When CdIMgP (P3m1, no. 156) is calculated with PBE+D3(BJ), the isotropic shear modulus μ (Hill approximation) is 6.89 GPa, the E_Hill is 19.03 GPa, the second-order elastic constant C11 is 68.49 GPa, the second-order elastic constant C12 is 36.95 GPa and the second-order elastic constant C13 is 7.96 GPa.
We ran PET-OMat-S (machine-learned potential) on V3NiSi4 (R3) and found that its isotropic shear modulus μ (Hill approximation) is 78.82 GPa, its E_Hill is 204.5 GPa, its second-order elastic constant C11 is 280.4 GPa, its second-order elastic constant C12 is 116.0 GPa, its second-order elastic constant C13 is 115.5 GPa and its second-order elastic constant C33 is 257.4 GPa.
We ran MACE-MPA-0 (machine-learned potential) on MoMn3Ge4 (molybdenum manganese germanide) (R3, no. 146) and found that its isotropic shear modulus μ (Hill approximation) is 67.30 GPa, its E_Hill is 165.9 GPa, its second-order elastic constant C11 is 194.0 GPa, its second-order elastic constant C12 is 67.93 GPa, its second-order elastic constant C13 is 56.11 GPa and its second-order elastic constant C33 is 183.7 GPa.
We ran PET-OMat-S (machine-learned potential) on CN3TiW3 (P3m1, no. 156) and found that its isotropic shear modulus μ (Hill approximation) is 187.5 GPa, its E_Hill is 472.3 GPa, its second-order elastic constant C11 is 579.2 GPa, its second-order elastic constant C12 is 224.3 GPa, its second-order elastic constant C13 is 167.9 GPa and its second-order elastic constant C33 is 667.2 GPa.